* C₇H₄O₂SZn (C2/c): r2SCAN+rVV10 shifted to the HSE06 gap refractive index at 589 nm approximately along c* 1.67, b-axis refractive index at 589 nm 2.01, refractive index at 589 nm in a direction 7° from the a axis 2.05
* BaRhTaO₆ (P312): r2SCAN shifted to the HSE06 gap refractive index at 589 nm (E ⊥ c) 0.91, refractive index along the c axis at 589 nm 2.54
* Pd₂AuF₁₁ (Ibam): r2SCAN+rVV10 shifted to the HSE06 gap refractive index along the a axis at 589 nm 2.19, b-axis refractive index at 589 nm 1.83, refractive index along the c axis at 589 nm 2.24
* C₆H₂Ag₂N₂O₄ (P4₃): r2SCAN+rVV10 shifted to the HSE06 gap refractive index at 589 nm (E ⊥ c) 2.17, refractive index along the c axis at 589 nm 1.88
* NASICON-type lithium indium phosphate (R-3): r2SCAN shifted to the HSE06 gap refractive index at 589 nm (E ⊥ c) 1.62, refractive index along the c axis at 589 nm 1.61
* Mn₃CrO₈ (R-3m): r2SCAN+U+rVV10 shifted to the HSE06 gap refractive index at 589 nm (E ⊥ c) 3.00, refractive index along the c axis at 589 nm 2.33
* Ga₂I₃ (P2₁/c): r2SCAN+rVV10 shifted to the HSE06 gap refractive index (589 nm, 46° from c) 2.50, refractive index at 589 nm in a direction 13° from the a axis 2.54, b-axis refractive index at 589 nm 2.57
* Ge2OF5 (C2/m): r2SCAN shifted to the HSE06 gap refractive index along a* (λ = 589 nm) 1.65, b-axis refractive index at 589 nm 1.68, refractive index along the c axis at 589 nm 1.68
* Hg₃SnTe₂F₆ (C2/m): r2SCAN+rVV10 shifted to the HSE06 gap refractive index at 589 nm in a direction 32° from the a axis 2.31, b-axis refractive index at 589 nm 2.53, refractive index (589 nm, 43° from c) 2.64
* SmCuS₂ (P2₁/c): r2SCAN shifted to the HSE06 gap refractive index at 589 nm in a direction 5° from the a axis 3.02, b-axis refractive index at 589 nm 3.21, refractive index at 589 nm approximately along c* 3.24
* TiS2 (R-3m): r2SCAN+rVV10 shifted to the HSE06 gap refractive index at 589 nm (E ⊥ c) 4.45, refractive index along the c axis at 589 nm 3.77; vs measured: TiS2 (P-3m1): refractive index = 3.79 (at 589 nm, only one index listed)
* La₂MnO₆ (C2/c): r2SCAN+U shifted to the HSE06 gap principal refractive index at 589 nm (4° from b) 2.30, refractive index (589 nm, 5° from c) 2.35, refractive index at 589 nm for light polarized almost perpendicular to the bc plane 2.53
* Ba₄RhSbO₈ (Cmmm): r2SCAN shifted to the HSE06 gap refractive index along the a axis at 589 nm 2.08, b-axis refractive index at 589 nm 2.17, refractive index along the c axis at 589 nm 2.09
* ThS₃ (Cmcm): r2SCAN+rVV10 shifted to the HSE06 gap refractive index along the a axis at 589 nm 2.63, b-axis refractive index at 589 nm 2.38, refractive index along the c axis at 589 nm 2.52
* Sr4LaFe4CrO15 (Cm): r2SCAN+U shifted to the HSE06 gap b-axis refractive index at 589 nm 2.27, refractive index at 589 nm for light polarized almost perpendicular to the bc plane 3.27, refractive index (589 nm, 7° from c) 3.72
* HoErNCl₃ (C2/m): r2SCAN+rVV10 shifted to the HSE06 gap refractive index at 589 nm in a direction 25° from the a axis 2.01, b-axis refractive index at 589 nm 2.05, refractive index (589 nm, 55° from c) 2.07